CuZnS₂ in I4̄2d, (100) slab by r2SCAN → specific surface energy 0.62 J m-2
VFe₂B₄ in Immm, (001) slab by r2SCAN (remark: on (001), O next to Fe, H to B and Fe) → r2SCAN H₂O(g) dissociative chemisorption barrier 0.40 eV, dissociation barrier of adsorbed H₂O (r2SCAN) 0.96 eV, H₂O dissociation TS energy (r2SCAN) 0.403 eV
LaRhBi₂ in P4/nmm by r²SCAN+rVV10 → average volume per atom 26.5 A^3/atom
La(CN2)F in Cmcm by r2SCAN → density 4.95 g/cc, energy above the convex hull of competing phases -18 meV per atom, E_coh per atom 6.30 eV atom⁻¹
Cu₃TaTeSe₂S in Cm, (110) slab by HSE06, as a correction to r²SCAN+rVV10 → ionization energy (HSE06) 4.83 eV, E_vac − EC (HSE06) 2.71 eV
NiPdGe in P4/nmm, (112) slab, without spin polarization by r2SCAN → specific surface energy 1.48 J m-2
ordered BeGe₀.₅Si₀.₅N₂ in I4̄ by r2SCAN → magnetic moment 0.00 μ_B/atom
beta-Ti₃Au in Pm3̄n, (211) slab by r2SCAN → work function Φ 3.73 eV